{"formula": "P3Tc", "sg": "Pnma", "xc": "r2SCAN+SOC", "remark": "The undoped crystal's own electrons and holes change the coefficient by 10 μV/K or more up to 10¹⁹ per cm³ at 600 K and up to 10²⁰ at 900 K, and the second set's often at heavier doping and lower temperature too. Those values, of which some even have their sign reversed, hang on the gap, and on giving electrons and holes the same relaxation time. r2SCAN usually makes a gap too narrow. HSE06 gives these bands a gap of 0.90 eV", "undoped Seebeck coefficient (a, 600 K) [μV/K]": 45}
{"formula": "AuBiGe", "sg": "C2", "xc": "r2SCAN+rVV10", "field gradient Vzz (Au) [×10²¹ V/m²]": 29.1, "field gradient's asymmetry (Au)": 0.17, "quadrupole coupling size (Au) [MHz]": 385, "highest NQR line (Au) [MHz]": 193}
{"formula": "C6H4N4O3Zn", "sg": "P21/c", "case": "Cl_O defect, site 4e at 0.29 0.55 0.7, in equilibrium with the phases into which the crystal would decompose", "xc": "r2SCAN+rVV10 with HSE06 band edges", "formation energy with Fermi level at valence band top (charge +1) [eV]": -0.31, "formation energy with Fermi level at valence band top (charge 0) [eV]": 0.95}
{"formula": "Cs2F7Po", "sg": "C2/c", "xc": "r²SCAN", "theoretical least direct gap [eV]": 0.59, "theoretical band gap with spin-orbit coupling [eV]": 0.57}
{"formula": "AgCrP2S6", "sg": "P2/c", "xc": "r²SCAN", "slowest magnon speed [km/s]": 0.86}
{"formula": "Sr4Nb2O9", "sg": "P63/m", "case": "Ti on Nb's site, in the growth that favours it most", "xc": "r2SCAN with HSE06 band edges", "remark": "further charges may be stable", "formation energy with Fermi level in mid gap [eV]": 0.41}
{"formula": "Au(001)/LiTaO3(11−20) interface", "xc": "r2SCAN+rVV10 with HSE06 band edges", "electron barrier [eV]": 1.44}
{"formula": "AuO6PtSb", "sg": "C2/c", "xc": "r2SCAN shifted to the HSE06 gap", "refractive index at 589 nm (at 11° from a)": 2.78, "refractive index at 589 nm (along b)": 3.59, "refractive index at 589 nm (at 24° from c)": 3.83}
{"formula": "BaPt2Si4", "sg": "I4/mmm", "xc": "r²SCAN", "field gradient Vzz (Pt) [×10²¹ V/m²]": 5.65, "field gradient's asymmetry (Pt)": 0.00}
{"formula": "Cl3HgTl", "sg": "Pnma", "case": "conduction electrons", "xc": "r2SCAN+SOC", "Seebeck coefficient at 300 K (doping 1e+21 per cm³) [μV/K]": -27}
{"formula": "InSiTe", "sg": "R-3m", "case": "V_In (q = 0) defect, In-rich", "xc": "r2SCAN+rVV10", "remark": "ends as another defect, in which one Si atom has moved into the empty site", "formation energy [eV]": 1.36}
{"formula": "MoCr2Pd9", "sg": "P4/mmm", "xc": "r2SCAN+SOC", "orbital moments (spins along c, Mo) [μB]": -0.017, "orbital moments (spins along c, Cr) [μB]": 0.014, "orbital moments (spins along a, Mo) [μB]": -0.008, "orbital moments (spins along a, Cr) [μB]": 0.013}
{"formula": "Pd4Au4Zn", "sg": "I4/mmm", "xc": "r²SCAN", "quadrupole coupling size (Au) [MHz]": 99.1, "highest NQR line (Au) [MHz]": 50.7}
{"formula": "Ga2Ir2Y", "sg": "I4/mmm", "xc": "r²SCAN", "field gradient Vzz (Ir) [×10²¹ V/m²]": -14.8, "field gradient's asymmetry (Ir)": 0.00, "quadrupole coupling size (Ir) [MHz]": 293, "highest NQR line (Ir) [MHz]": 146}
{"formula": "Au2BaP4", "sg": "Fddd", "case": "V_P defect", "xc": "DD-RSH-CAM", "remark": "further charges may be stable", "transition level above valence band (+1/-1) [eV]": 0.25, "transition level below conduction band (+1/-1) [eV]": 0.40}
{"formula": "BGO", "sg": "I-43d", "case": "V_Ge defect, in the growth that favours it most", "xc": "r2SCAN with HSE06 band edges", "formation energy with Fermi level in mid gap [eV]": 2.82}
{"formula": "Hf6FeAl2", "sg": "P-62m", "xc": "r2SCAN+SOC", "magnetic anisotropy constant [MJ/m³]": 0.92, "magnetic anisotropy energy [meV per magnetic atom]": 1.0}
{"formula": "IrMg4RhSi2", "sg": "P-6m2", "case": "193Ir Mössbauer resonance", "xc": "r²SCAN", "quadrupole splitting (Ir) [mm/s]": -0.35, "field gradient Vzz (Ir) [×10²¹ V/m²]": -2.27, "field gradient's asymmetry (Ir)": 0.00}
{"formula": "Mo2C(010) on a La2Si2O7(001) substrate", "xc": "r2SCAN+rVV10 with HSE06 band edges", "remark": "this method failed a lab check: a barrier's change between two metals on one substrate", "electron barrier [eV]": 2.74, "hole barrier [eV]": 4.21}
{"formula": "Ga3GeNi12", "sg": "P4/mmm", "xc": "r2SCAN+SOC", "magnetic anisotropy constant [MJ/m³]": 0.019, "magnetic anisotropy energy [meV per magnetic atom]": 0.0018}
{"formula": "Ag2GeTeS2", "sg": "Imm2", "case": "F on Te's site", "xc": "HSE", "transition level above valence band (+1/0) [eV]": 0.47, "transition level below conduction band (+1/0) [eV]": 0.52, "transition level above valence band (0/-1) [eV]": 0.60, "transition level below conduction band (0/-1) [eV]": 0.38}
{"formula": "B2SiTi5", "sg": "I4/mcm", "xc": "r²SCAN", "Curie temperature [K]": 282, "mean field temperature [K]": 448, "Curie Weiss temperature [K]": 401, "spin wave stiffness [meV Å²]": 265, "exchange stiffness [pJ/m]": 4.1}
{"formula": "AlAuRh2", "sg": "P4/mmm", "xc": "r²SCAN", "field gradient Vzz (Au) [×10²¹ V/m²]": 1.09, "field gradient's asymmetry (Au)": 0.00, "quadrupole coupling size (Au) [MHz]": 14.4, "highest NQR line (Au) [MHz]": 7.21}
{"formula": "AuBa2F2Te2", "sg": "P-4m2", "case": "197Au Mössbauer resonance", "xc": "r2SCAN+rVV10", "quadrupole splitting (Au) [mm/s]": 0.58, "field gradient Vzz (Au) [×10²¹ V/m²]": 5.49, "field gradient's asymmetry (Au)": 0.00}